neutral Ca atom interacting with a neutral Co atom in vacuum, lowest electronic state found, relative to the separate atoms by scalar-relativistic PBE0 (remark: not checked against measurements) → interaction energy (1.8 Å apart) 0.770 eV, interaction energy (2 Å apart) 0.167 eV
amorphous HfO₂ surface with OH at an areal density of 6.7 nm⁻², surface O atom (bonded to 2 H and Hf; donating an H bond to Cl, donating an H bond to O; 0.1 Å below the adsorbate-free surface's top heavy atom) beside intact adsorbed ZrCl4, coverage 0.84 per nm² by r²SCAN+rVV10 (remark: one small patch, and a learned potential made the glass; a bond of the surface opens) → shortest bond length O-H 0.97 Å, longest bond length O-H 0.99 Å, bond length O-Hf 2.28 Å, hydrogen-bond length from H to its acceptor (donated to O) 1.80 Å, hydrogen-bond length from H to its acceptor (donated to Cl) 2.29 Å
amorphous InGaZnO₄ with a low mass density of 5.24 g cm⁻³, O atom (neighbours In at 2.07 Å (which has 4 O), In at 2.16 Å (5 O), In at 2.18 Å (6 O); 3.63 Å from the defect) at an O vacancy holding two H (charge 0; as two H on metals; the missing O was bonded to 2 Ga and 2 Zn; nearest metals Ga at 1.8 Å, Zn at 2.1 Å, Ga at 2.7 Å, Zn at 2.7 Å and Zn at 3.6 Å) by r²SCAN ΔSCF (remark: not checked against measurements; a learned potential made the glass; includes a lasting rearrangement of the glass) → core-level O 1s binding-energy shift (relative to its element's mean in the defect-free film) -0.90 eV
aqueous Si-Si bond oxidation reaction SiH₂(OH)-SiH₂OH + H₂O₂ (cluster model of silicon), 3 further explicit waters, etchant at 1 mol/L, multistep oxidation by DLPNO-CCSD(T)/CBS//B3LYP-D4 plus ωB97M-V/SMD solvation (remark: this method missed its lab check; in ωB97M-V/SMD it lies below a neighboring minimum, so is no barrier from that side) → Gibbs energy of the first transition state relative to the separated reactants (Si-O forms and 3 H transfers, 25 °C) 96.8 kJ/mol, Gibbs energy of the second transition state relative to the separated reactants (2 H transfers, 25 °C) 96.9 kJ/mol
gas-phase dissociation Mo(NtBu)Br2⁻ → Mo(NtBu)Br + Br⁻ by ωB97M-V//ωB97X-D3(BJ) (remark: not checked against measurements; a ground state's spin is unsure) → dissociation energy at 0 K 2.04 eV
gas-phase reaction Si(OMe)3(dmae) → Si(OMe)3 + dmae, dmae: 2-dimethylaminoethoxo by ωB97M(2)//PBE0-D3(BJ) (remark: not checked against measurements) → bond dissociation enthalpy at 298 K 520.8 kJ/mol
amorphous SiO2 with 4.1 F per nm², reaction RuO4 → RuO4 (which only trades O with the surface, and is left with no bond to it), 1.45 nm² cell, gas at 10 Pa by transition-state theory on ωB97M-V//r²SCAN+rVV10 (remark: r2SCAN+rVV10 missed its lab check on sticking probabilities; a product has no bond to the surface, and might desorb; its electronic state is in doubt; one patch of a glass that a learned potential made; other bonds change too; the slab has a lower form; with estimated vibrations) → log10 of the reverse rate constant in s⁻¹ (250 °C) -9.3
Si(100)-(2×1) surface with every surface dimer terminated by one F per atom, etch step (*Si)2(*SiF)Si• + COF2(g) → (*Si)2(*SiF)SiF + COF(g) (the dangling bond taking F from COF2), 1.18 nm² cell by HSE06-D3(BJ)//r²SCAN+rVV10 with a ωB97M-V cluster correction (remark: r2SCAN+rVV10 missed its lab check on barriers; semilocal DFT tends to lower or remove radicals' barriers) → activation barrier (from the adsorbed state) 1.61 eV, transition-state energy (relative to the separated reactants) 1.26 eV, reverse barrier (from the adsorbed products) 1.98 eV, overall barrier (largest rise from any state to a later one, desorption included) 1.61 eV
α-AlF₃(112̄0) slab, reaction Al(acac)2* + F* → Al vacancy + AlF(acac)2(g) at a top Al atom (originally bonded to 5 F), 1.39 nm² cell by HSE06-D3(BJ)//r²SCAN+rVV10 (remark: not checked against measurements; a state may be metastable) → desorption energy of the etch product 4.67 eV
bond scission of adsorbed MoO₃ that gives MoO₂* and O* on molybdenum (110) by harmonic transition-state theory on optB88-vdW//rev-vdW-DF2 (remark: the same calculation in rev-vdW-DF2 missed its lab check on barriers) → log10 of the forward rate constant in s⁻¹ (200 °C) 9.5, log10 of the forward rate constant in s⁻¹ (300 °C) 10.0, log10 of the forward rate constant in s⁻¹ (400 °C) 10.4, log10 of the backward rate constant in s⁻¹ (300 °C, per site at unit coverages) 3.6, log10 of the reaction probability per collision from the gas (300 °C) 0.0
gaseous CrO2Br2, name: dibromodioxochromium by ωB97X-D3(BJ) → Hirshfeld charge on the Cr atom 0.64 e, Hirshfeld charge on each O atom -0.23 e, Hirshfeld charge on each Br atom -0.09 e
aluminum nitride (P6₃mc), intrinsic I_1 fault on the (0001) plane, with 10×10²⁰ free holes per cm³ by r²SCAN (remark: not checked against measurements) → fault energy 107 mJ/m²
gas-phase dissociative electron attachment e⁻ + AlMe(AsH3) → Al(AsH3)⁻ + CH3 by PBE0-D3(BJ)//ωB97X-D3(BJ) (remark: not checked against measurements) → thermochemical threshold energy at 0 K 2.10 eV
TiAl (P4/mmm), L10 structure by r²SCAN → lattice constant a 3.975 Å, lattice constant c 4.062 Å
borophosphosilicate glass with three B and two P to 14 Si (modelled as Si28B6P4O75), reaction Si-O + NH3 → Si-NH2 + H-O of one molecule with one Si-O bond, at one 1.61 Å bond picked as typical, with the attacked Si bonded to 4 O, and the leaving O to 2 Si at an angle of 139° to the bond by rev-vdW-DF2 on r²SCAN+rVV10 geometries (remark: the same calculation in r2SCAN+rVV10 missed its lab check on reaction energies; the glass is a bond-switching model; other bonds change too) → reaction energy (from the free gas and the empty glass, negative if favourable) 0.62 eV
P42/nmc ZrO₂ containing 6.25 cation% Al, 6.25 cation% Y and compensating vacancies on 3.12% of O sites, stress-free, one quasi-random Zr28Al2Y2O62 cell by HSE (remark: not checked against measurements; the tetragonal cell is distorted, and is tetragonal only on average) → calculated band gap (counting any defect levels) 5.54 eV